Simulation summary

HSE06 on r2SCAN geometries gives an O atom (bonded to 2 In and 1 Zn; 3.22 Å from the defect) at an O vacancy holding one H (charge -1; as H on metal; the missing O was bonded to 3 In and 1 Zn; nearest metals In at 2.2 Å, In at 2.2 Å, Zn at 2.3 Å, In at 2.3 Å and In at 3.1 Å) in a-InZnO (In:Zn = 1:2) (remark: such values missed their lab check; a learned potential made the glass; it may ionize in a larger cell; metals trap two of the electrons, and in HSE06 such forms are almost never as stable as charge +1) a ¹⁷O QCC (C_Q) of 4.23 MHz. r2SCAN gives an O atom (bonded to 1 Ga and 3 Zn; 3.27 Å from the defect) at an O vacancy (charge 0; the missing O was bonded to 1 Ga and 2 Zn; nearest metals Zn at 1.4 Å, Ga at 1.7 Å, Zn at 1.9 Å, Ga at 3.1 Å and Ga at 3.4 Å) in a-GaZnO (Ga:Zn = 1:1) (remark: such values missed their lab check; a learned potential made the glass) a ¹⁷O QCC (C_Q) of 1.74 MHz and an asymmetry parameter η of the electric field gradient tensor of 0.45. r2SCAN predicts that an O atom (bonded to 2 Ga and 1 Zn; 2.73 Å from the defect) at an O vacancy holding two H (charge +2; as one H on metal and a hydroxyl; the missing O was bonded to 3 Ga; nearest metals Ga at 1.8 Å, Ga at 1.8 Å, Ga at 2.5 Å, Ga at 3.3 Å and Ga at 3.4 Å) in a-GaZnO (Ga:Zn = 5:1) (remark: such values missed their lab check; a learned potential made the glass) has a ¹⁷O QCC (C_Q) of 5.69 MHz and an asymmetry parameter η of the electric field gradient tensor of 0.32. LAK on r2SCAN geometries gives an O atom (bonded to 1 In and 3 Zn; 3.63 Å from the defect) at an O vacancy (charge +2; the missing O was bonded to 2 In and 1 Zn; nearest metals Zn at 1.5 Å, In at 2.1 Å, Zn at 2.7 Å, In at 2.9 Å and Zn at 3.1 Å) in a-InZnO (In:Zn = 2:1) (remark: such values missed their lab check; a learned potential made the glass) a ¹⁷O QCC (C_Q) of -2.09 MHz. r2SCAN gives an O atom (neighbours Ga at 1.82 Å (which has 4 O), Zn at 1.90 Å (4 O), In at 2.18 Å (5 O); 3.05 Å from the defect) at an O vacancy (charge 0; the missing O was bonded to 2 Ga and 1 Zn; nearest metals Ga at 1.7 Å, Ga at 1.7 Å, Zn at 2.8 Å, Ga at 3.2 Å and Ga at 3.3 Å) in amorphous In-Ga-Zn oxide (In:Ga:Zn = 1:3:2) (remark: such values missed their lab check; a learned potential made the glass) a ¹⁷O QCC (C_Q) of 5.05 MHz and an asymmetry parameter η of the electric field gradient tensor of 0.65. HSE06 on r2SCAN geometries gives an O atom (bonded to 3 Ga; 3.03 Å from the defect) at an O vacancy holding one H (charge +1; as H on metal; the missing O was bonded to 2 Ga and 1 Zn; nearest metals Ga at 1.7 Å, Zn at 3.0 Å, Ga at 3.0 Å, Ga at 3.2 Å and Ga at 3.5 Å) in amorphous Ga-Zn oxide (Ga:Zn = 2:1) (remark: such values missed their lab check; a learned potential made the glass; includes a lasting rearrangement of the glass) a ¹⁷O QCC (C_Q) of 4.93 MHz. HSE06 on r2SCAN geometries gives an O atom (bonded to 2 In and 1 Ga; 3.29 Å from the defect) at an O vacancy holding one H (charge -1; as H on metal; the missing O was bonded to 2 In and 2 Ga; nearest metals In at 1.6 Å, In at 2.1 Å, Ga at 2.2 Å, Ga at 2.3 Å and Zn at 3.4 Å) in non-crystalline In–Ga–Zn oxide with [In]:[Ga]:[Zn] = 2:3:1 (remark: such values missed their lab check; a learned potential made the glass; metals trap two of the electrons, and in HSE06 such forms are almost never as stable as charge +1) a ¹⁷O QCC (C_Q) of 4.10 MHz. HSE06 on r2SCAN geometries predicts that an O atom (bonded to 3 In and 1 Ga; 2.87 Å from the defect) at an O vacancy with one H 4.1 Å away (charge -1; as H on metal; the missing O was bonded to 3 In and 1 Ga; the metals nearest to the vacant site are In at 1.6 Å, In at 1.7 Å, In at 2.5 Å, In at 3.3 Å and In at 3.4 Å) in non-crystalline In–Ga–Zn oxide with [In]:[Ga]:[Zn] = 4:1:1 (remark: such values missed their lab check; a learned potential made the glass; it may ionize in a larger cell; metals trap two of the electrons, and in HSE06 such forms are almost never as stable as charge +1) has a ¹⁷O QCC (C_Q) of -1.93 MHz. LAK on r2SCAN geometries predicts that an O atom (of a hydroxyl; neighbours In at 2.12 Å (which has 6 O), In at 2.26 Å (6 O); H at 0.976 Å; 0.98 Å from the defect) at interstitial H (charge +1; as a hydroxyl; nearest metals Ga at 2.5 Å, In at 2.6 Å, In at 2.7 Å, In at 2.8 Å and In at 2.8 Å) in amorphous In-Ga-Zn oxide (In:Ga:Zn = 3:2:1) (remark: such values missed their lab check; a learned potential made the glass) has a ¹⁷O QCC (C_Q) of -6.09 MHz and an asymmetry parameter η of the electric field gradient tensor of 0.32. LAK on r2SCAN geometries gives an O atom (bonded to 1 Ga and 3 Zn; to 1 Ga and 2 Zn without the defect; 3.61 Å from the defect) at interstitial H (charge -1; as a hydroxyl; nearest metals Zn at 2.4 Å, Zn at 2.5 Å, Zn at 2.5 Å, Zn at 2.6 Å and Ga at 2.8 Å) in a-GaZnO (Ga:Zn = 1:5) (remark: such values missed their lab check; a learned potential made the glass; metals trap two of the electrons, and in HSE06 such forms are almost never as stable as charge +1; includes a lasting rearrangement of the glass; the sign means little, as η is near 1) a ¹⁷O QCC (C_Q) of 2.76 MHz. r2SCAN gives an O atom (bonded to 3 Ga; 3.87 Å from the defect) at an O vacancy with one H 2.2 Å away (charge -1; as H on metal; the missing O was bonded to 3 Ga; the metals nearest to the vacant site are Ga at 1.5 Å, Ga at 1.6 Å, Ga at 2.2 Å, In at 3.2 Å and Ga at 3.4 Å) in a-InGaO (In:Ga = 1:5) (remark: such values missed their lab check; a learned potential made the glass; metals trap two of the electrons, and in HSE06 such forms are almost never as stable as charge +1) a ¹⁷O QCC (C_Q) of 5.76 MHz and an asymmetry parameter η of the electric field gradient tensor of 0.16. r2SCAN with semicore states predicts that an O atom (bonded to 2 In and 1 Ga at 1.89 to 2.19 Å) in non-crystalline In–Ga–Zn oxide with [In]:[Ga]:[Zn] = 10:1:1 (no defects, quench #5) (remark: such values missed their lab check; a learned potential made the glass) has a ¹⁷O QCC (C_Q) of 4.95 MHz. LAK on r2SCAN geometries predicts that an O atom (bonded to 3 In and 1 Zn; 3.06 Å from the defect) at an O vacancy holding one H (charge -1; as H on metal; the missing O was bonded to 2 In and 2 Zn; nearest metals Zn at 1.8 Å, In at 1.9 Å, In at 1.9 Å, Zn at 2.5 Å and Zn at 3.1 Å) in non-crystalline In–Ga–Zn oxide with [In]:[Ga]:[Zn] = 5:1:6 (remark: such values missed their lab check; a learned potential made the glass; the structure isn't a minimum in HSE06; metals trap two of the electrons, and in HSE06 such forms are almost never as stable as charge +1) has a ¹⁷O QCC (C_Q) of -1.78 MHz. HSE06 on r2SCAN geometries gives an O atom (bonded to 3 In; 3.32 Å from the defect) at an O vacancy with one H 2.3 Å away (charge -1; as H on metal; the missing O was bonded to 1 In and 3 Zn; the metals nearest to the vacant site are In at 1.9 Å, Zn at 2.0 Å, Zn at 2.2 Å, Zn at 2.2 Å and In at 3.0 Å) in a-InZnO (In:Zn = 1:1) (remark: such values missed their lab check; a learned potential made the glass; it may ionize in a larger cell; metals trap two of the electrons, and in HSE06 such forms are almost never as stable as charge +1) a ¹⁷O QCC (C_Q) of 2.93 MHz. LAK on r2SCAN geometries gives an O atom (bonded to 3 In; 2.53 Å from the defect) at an O vacancy holding two H (charge 0; as two H on metals; the missing O was bonded to 3 In and 1 Ga; nearest metals In at 2.1 Å, Ga at 2.2 Å, In at 2.3 Å, In at 2.4 Å and In at 3.3 Å) in a-InGaO (In:Ga = 3:1) (remark: such values missed their lab check; a learned potential made the glass) a ¹⁷O QCC (C_Q) of 5.58 MHz. HSE06 on r2SCAN geometries predicts that an O atom (bonded to 2 In and 1 Ga; 3.31 Å from the defect) at an O vacancy with one H 3.4 Å away (charge -1; as H on metal; the missing O was bonded to 3 In and 1 Ga; the metals nearest to the vacant site are In at 1.5 Å, In at 2.0 Å, Ga at 2.2 Å, In at 3.3 Å and Ga at 3.6 Å) in a-InGaO (In:Ga = 1:1) (remark: such values missed their lab check; a learned potential made the glass; metals trap two of the electrons, and in HSE06 such forms are almost never as stable as charge +1) has a ¹⁷O QCC (C_Q) of 5.06 MHz. r2SCAN predicts that an O atom (bonded to 2 In, 1 Ga and 1 Zn; to 2 In and 2 Ga without the defect; 2.80 Å from the defect) at an O vacancy with one H 2.3 Å away (charge -1; as H on metal; the missing O was bonded to 1 In and 2 Ga; the metals nearest to the vacant site are Ga at 1.5 Å, Zn at 1.6 Å, Zn at 2.3 Å, Ga at 2.5 Å and Ga at 3.0 Å) in amorphous-phase InGaZnO4 (remark: such values missed their lab check; a learned potential made the glass; metals trap two of the electrons, and in HSE06 such forms are almost never as stable as charge +1) has a ¹⁷O QCC (C_Q) of 3.75 MHz and an asymmetry parameter η of the electric field gradient tensor of 0.67. r2SCAN with semicore states gives an O atom (bonded to 2 In and 2 Ga at 1.83 to 2.50 Å) in non-crystalline In–Ga–Zn oxide with [In]:[Ga]:[Zn] = 1:2:1 (no defects, quench #7) (remark: such values missed their lab check; a learned potential made the glass) a ¹⁷O QCC (C_Q) of -3.34 MHz. LAK on r2SCAN geometries predicts that an O atom (bonded to 1 In and 2 Ga; to 1 In and 3 Ga without the defect; 3.92 Å from the defect) at an O vacancy with one H 2.6 Å away (charge -1; as H on metal; the missing O was bonded to 2 In and 1 Ga; the metals nearest to the vacant site are In at 1.4 Å, In at 1.9 Å, Ga at 2.2 Å, In at 3.4 Å and In at 3.4 Å) in amorphous In-Ga oxide (In:Ga = 2:1) (remark: such values missed their lab check; a learned potential made the glass; metals trap two of the electrons, and in HSE06 such forms are almost never as stable as charge +1; the sign means little, as η is near 1) has a ¹⁷O QCC (C_Q) of 3.04 MHz. LAK on r2SCAN geometries predicts that an O atom (bonded to 2 Ga and 1 Zn; 3.28 Å from the defect) at interstitial H (charge -1; as a hydroxyl; nearest metals Ga at 2.3 Å, Zn at 2.4 Å, Zn at 2.6 Å, Zn at 2.7 Å and Zn at 3.0 Å) in a-GaZnO (Ga:Zn = 1:2) (remark: such values missed their lab check; a learned potential made the glass; metals trap two of the electrons, and in HSE06 such forms are almost never as stable as charge +1; includes a lasting rearrangement of the glass) has a ¹⁷O QCC (C_Q) of 4.32 MHz. HSE06 on r2SCAN geometries gives an O atom (bonded to 1 In and 2 Ga; to 2 In and 2 Ga without the defect; 2.51 Å from the defect) at an O vacancy (charge +2; the missing O was bonded to 1 In and 2 Ga; nearest metals Ga at 2.4 Å, In at 2.5 Å, Ga at 2.5 Å, In at 3.1 Å and Ga at 3.6 Å) in amorphous In-Ga oxide (In:Ga = 1:2) (remark: such values missed their lab check; a learned potential made the glass; includes a lasting rearrangement of the glass) a ¹⁷O QCC (C_Q) of 5.56 MHz. LAK on r2SCAN geometries predicts that an O atom (bonded to 3 Ga; 3.26 Å from the defect) at an O vacancy with one H 2.6 Å away (charge -1; as H on metal; the missing O was bonded to 4 Ga; the metals nearest to the vacant site are Ga at 1.5 Å, Ga at 1.8 Å, Ga at 2.3 Å, Ga at 2.3 Å and Ga at 3.3 Å) in amorphous-phase Ga2O3 (remark: such values missed their lab check; a learned potential made the glass; metals trap two of the electrons) has a ¹⁷O QCC (C_Q) of 5.25 MHz. LAK on r2SCAN geometries predicts that an O atom (bonded to 3 In and 1 Ga at 2.02 to 2.58 Å) in amorphous In-Ga-Zn oxide (In:Ga:Zn = 3:1:1) (defect-free, quenched sample 8) (remark: such values missed their lab check; a learned potential made the glass) has a ¹⁷O QCC (C_Q) of 3.74 MHz. r2SCAN with semicore states gives an O atom (bonded to 2 Ga and 2 Zn at 1.89 to 2.10 Å) in non-crystalline In–Ga–Zn oxide with [In]:[Ga]:[Zn] = 1:4:1 (no defects, quench #7) (remark: such values missed their lab check; a learned potential made the glass) a ¹⁷O QCC (C_Q) of 3.11 MHz. LAK on r2SCAN geometries predicts that an O atom (bonded to 2 In and 2 Zn; 3.93 Å from the defect) at an O vacancy with one H 2.7 Å away (charge -1; as H on metal; the missing O was bonded to 4 Zn; the metals nearest to the vacant site are Zn at 1.6 Å, Zn at 1.7 Å, Zn at 1.7 Å, Zn at 2.8 Å and Zn at 3.1 Å) in a-InZnO (In:Zn = 1:5) (remark: such values missed their lab check; a learned potential made the glass; metals trap two of the electrons, and in HSE06 such forms are almost never as stable as charge +1) has a ¹⁷O QCC (C_Q) of 1.31 MHz. HSE06 on r2SCAN geometries predicts that an O atom (bonded to 1 In, 1 Ga and 2 Zn; 2.65 Å from the defect) at an O vacancy holding one H (charge -1; as H on metal; the missing O was bonded to 1 In and 3 Zn; nearest metals In at 1.6 Å, Zn at 2.0 Å, Zn at 2.0 Å, Zn at 2.2 Å and Zn at 3.1 Å) in non-crystalline In–Ga–Zn oxide with [In]:[Ga]:[Zn] = 2:1:3 (remark: such values missed their lab check; a learned potential made the glass; it may ionize in a larger cell; metals trap two of the electrons, and in HSE06 such forms are almost never as stable as charge +1; the sign means little, as η is near 1) has a ¹⁷O QCC (C_Q) of 3.10 MHz. HSE06 on r2SCAN geometries predicts that an O atom (bonded to 3 In and 1 Zn; 3.10 Å from the defect) at an O vacancy holding one H (charge +1; as H on metal; the missing O was bonded to 1 In and 2 Zn; nearest metals Zn at 1.8 Å, Zn at 1.9 Å, In at 2.0 Å, In at 3.2 Å and In at 3.7 Å) in a-InZnO (In:Zn = 5:1) (remark: such values missed their lab check; a learned potential made the glass) has a ¹⁷O QCC (C_Q) of 1.54 MHz. LAK on r2SCAN geometries gives an O atom (bonded to 4 In; 2.59 Å from the defect) at interstitial H (charge -1; as H on metal; nearest metals In at 1.9 Å, In at 2.0 Å, In at 2.9 Å, In at 3.3 Å and In at 3.4 Å) in amorphous-phase In2O3 (remark: such values missed their lab check; a learned potential made the glass; the structure isn't a minimum in HSE06; usually not the lowest form at this charge) a ¹⁷O QCC (C_Q) of 2.39 MHz. r2SCAN with semicore states predicts that an O atom (bonded to 1 In and 3 Zn at 1.97 to 2.22 Å) in a-InZnO (In:Zn = 1:3) (no defects, quench #6) (remark: such values missed their lab check; a learned potential made the glass) has a ¹⁷O QCC (C_Q) of -2.82 MHz.